First-principles data

regular C-C bond with added H and OH near the interface of SiO2 on the polar faces of 4H-SiC (model 4), d = 1.1 Å into 4H-SiC, interface 1: SiO2/Si-face 4H-SiC(0001)
functional: HSE06 hybrid DFT
remark: one site in one model; shallow levels aren't counted; a lower structure may be missing; the passivant doesn't stay bonded at the defect; the defect moves or rebonds away from this site; a nearby site is lower; a lower state of another sort isn't counted; its depth differs with its charge
stable charge state q at E_F = E_V (4H-SiC): 2 e
defect charge state with the Fermi level at the conduction band edge of 4H-SiC: -2 e